DFT results

Calculations on the ligand transfer F* + Si(CH3)3(NMe2) → NMe2* + SiF(CH3)3, which hands NMe2 to a top Hf atom (originally bonded to 5 F and 1 O) on amorphous HfO2 film surface carrying 6.7 fluorine atoms per nm² (1.19 nm² supercell) with r²SCAN+rVV10 (remark: one patch of a glass that a learned potential made; the surface is metastable, as it has a lower form) yield a r(N-Hf) at the TS, bond formed of 2.16 Å, a r(Si-F) at the TS, bond formed of 1.77 Å, a silicon-nitrogen distance in the transition-state geometry, for the bond that breaks of 2.51 Å, a fluorine-hafnium distance in the transition-state geometry, for the bond that breaks of 2.13 Å and a lower bound on the imaginary-mode wavenumber of the transition state of 122 cm-1.

With RPBE//rev-vdW-DF2, we obtain for the reaction CHCHCHCCCHO* → CHCCCHO* + C2H2* on Mo(110) an activation energy from the adsorbed reactant of 0.51 eV.

Calculations on an inhibitor layer of aniline (bound by aniline + OH* → C6H6N* + H2O) on OH-terminated wz-CoO(0001), 5.7 bridge-bonded OH per nm², a model for cobalt's native oxide (surface cell area 1.40 nm²) with HSE06-D3(BJ)//r²SCAN+rVV10 (remark: r2SCAN+rVV10 missed its lab check on layers' densities and losses) yield a reaction energy per additional molecule on increasing the coverage from 0 to 0.7 nm⁻² of -0.02 eV, a reaction energy per additional molecule on increasing the coverage from 0.7 to 1.4 nm⁻² of -0.08 eV, a reaction energy per additional molecule on increasing the coverage from 1.4 to 2.1 nm⁻² of -0.13 eV, a reaction energy per additional molecule on increasing the coverage from 2.1 to 2.8 nm⁻² of -0.12 eV, a reaction energy per additional molecule on increasing the coverage from 2.8 to 3.6 nm⁻² of 0.20 eV and a reaction energy per additional molecule on increasing the coverage from 3.6 to 4.3 nm⁻² of 0.56 eV.

With r²SCAN + defect scattering theory, we obtain for Si on Rh's site in RhSi in Pnma (remark: not checked against measurements; only the initial slope, as a whole at.% may add far less) a Δρ_0,avg/c in the dilute limit of 162 μΩ cm per at.%, a dρ_0,a/dc (c → 0) of 362 μΩ cm per at.%, a residual resistivity increase per at.% of defects along [010], dilute limit of 44.0 μΩ cm per at.% and a Δρ_0,c per at.% in the dilute limit of 81.6 μΩ cm per at.%.

Calculations on the aqueous cleavage of the Ge-Ge bond of GeH2(GeH3)-GeH3 (a cluster model of germanium) by NH3 (3 further explicit waters, etchant at 1 mol/L, direct path with no adduct) with r²SCAN-D4/SMD//B3LYP-D4 (remark: this method missed its lab check; no saddle was found, so a constrained structure stands in for it; in ωB97M-V/SMD it lies below a neighboring minimum, so is no barrier from that side) yield a free energy of TS1 (forming Ge-N, breaking Ge-Ge) relative to isolated reactants at 25 °C of 138.7 kJ/mol.

Calculations on gaseous Te(OH)2⁺ (doublet, cation of: dihydroxotellurium) with ωB97X-D3(BJ) yield a charge on the Te atom from Hirshfeld population analysis (HPA) of 0.95 e, a lowest net charge (Hirshfeld) on an individual hydroxido ligand of 0.01 e, a most positive Hirshfeld fragment charge of a hydroxo (OH) ligand of 0.03 e, a Te Hirshfeld spin population of 0.76, a minimum Hirshfeld spin population ρ_s of an individual OH ligand of 0.12 and a highest Hirshfeld spin population ρ_spin on a single OH ligand of 0.13.

Calculations on a single copper adatom on Cu(110) under a 3% biaxial compressive strain with transition-state theory on PBEsol with r²SCAN+rVV10's prefactor (remark: not checked against measurements) yield a per-path rate constant for hopping in the direction with the second-lowest barrier at 25 °C of 1.1e-08 s⁻¹, a per-path rate constant for hopping in the direction with the second-lowest barrier at 100 °C of 0.00015 s⁻¹, a per-path rate constant for hopping in the direction with the second-lowest barrier at 250 °C of 7.9 s⁻¹ and a per-path rate constant for hopping in the direction with the second-lowest barrier at 400 °C of 3200 s⁻¹.

With LAK on r²SCAN geometries, we obtain for a Zn atom (bonded to 4 O at 1.90 to 2.05 Å) in a-InGaZnO4 (quenched structure 7, no defects) (remark: such values missed their lab check; a learned potential made the glass; the sign means little, as η is near 1) a nuclear quadrupole coupling constant C_Q of ⁶⁷Zn of 19.3 MHz.

With r²SCAN + T-matrix and Boltzmann transport, we obtain for Ga-site As in cubic GaP (defect charge q = 0, n_def = 1 × 10^20 cm^-3, T = 300 K, RTA solution) (remark: this method missed its lab check) a frequency below which phonons carry 50% of the heat of 1.5 THz and a phonon MFP at 50% thermal conductivity accumulation of 140 nm.

Calculations on the reaction Ti(N(CH3)2)CpN* + H* → TiCpN* + HN(CH3)2* on N/Ti-terminated TiN(100) with harmonic transition-state theory on RPBE//rev-vdW-DF2 (remark: the saddle is only one stage's, and another may be higher; DFT didn't follow the whole path) yield a log10 of the forward rate constant in site⁻¹ s⁻¹ at 200 °C and unit coverages of 4.6, a log10 of the forward rate constant in site⁻¹ s⁻¹ at 300 °C and unit coverages of 6.5 and a log10 of the forward rate constant in site⁻¹ s⁻¹ at 400 °C and unit coverages of 7.7.

Calculations on Ge-Si bond breaking by HF(aq) in SiGe modeled as a GeHF2-SiH3 cluster (explicit solvation by 3 extra waters, 1 molar etchant, direct channel, not via an adduct) with r²SCAN-D4/SMD//B3LYP-D4 (remark: this method missed its lab check; ωB97M-V's barriers for Ge and SiGe are far above those from measured etch rates) yield an effective activation Gibbs energy at 25 °C (maximum rise above the lowest preceding minimum, reactants included) of 160.0 kJ/mol and a base-10 logarithm of the per-bond Eyring rate in s⁻¹ at 25 °C and an etchant concentration of 1 mol L⁻¹ of -15.2.

Calculations on the gas-phase reaction Hf(CH3O)(MeCp)2(CH3) + SiH3OH → Hf(OSiH3)(MeCp)2(CH3) + CH3OH (second reactant: a molecular model of a lone silanol, in its smallest model; surface modeled: silica) with r²SCAN-D4//ωB97X-D3(BJ) (remark: not checked against measurements) yield a ΔH_rxn at 298 K of -22.4 kJ/mol.

Calculations on the polar Pca2₁ phase of HfO2 with 6.25 cat.% La and 6.25 cat.% Ta (mechanically free, single SQS configuration Hf28La2Ta2O64, uniform polarization flip, spacer layers turn polar and polar layers turn into spacers) with LDA (remark: the same calculation in r2SCAN+rVV10 missed its lab check; another path to the same state is lower; real films switch at far lower fields) yield a homogeneous-switching coercive field from the path's steepest slope, forward of 16.3 MV/cm and an intrinsic switching field from the maximum slope of the energy path, backward of 17.1 MV/cm.

Calculations on amorphous In-Si oxide (In:Si = 14:1) with HSE (remark: a learned potential made the glass; not checked against measurements) yield an In character of the lowest unoccupied state of 47 %, a Si character of the lowest unoccupied state of 1 % and an O character of the lowest unoccupied state of 52 %.

Calculations on an O atom (bonded to 2 In and 2 Zn; 2.77 Å from the defect) at an O vacancy (charge 0; the missing O was bonded to 1 In, 1 Ga and 1 Zn; nearest metals Ga at 1.4 Å, In at 1.8 Å, Zn at 2.5 Å, In at 3.5 Å and In at 3.5 Å) in amorphous mixed oxide of indium, gallium and zinc in the atomic proportions 1:1:4 with r²SCAN (remark: such values missed their lab check; a learned potential made the glass) yield a ¹⁷O NMR quadrupolar coupling parameter C_Q of 3.14 MHz and an EFG asymmetry parameter η of 0.68.

With r²SCAN+rVV10, we obtain for polar orthorhombic Hf0.5Zr0.5O2 (space group 29) with cation-site Mg at 3.12% and compensating O vacancies on 1.56% of the O sublattice ((001) film, in-plane biaxial strain +2%, a single quasi-random Zr16Hf15MgO63 configuration) a mean net Bader charge of Mg of 1.77 e, a mean net Bader charge of Hf of 2.73 e, a mean net Bader charge of Zr of 2.69 e and a mean net Bader charge of O of -1.36 e.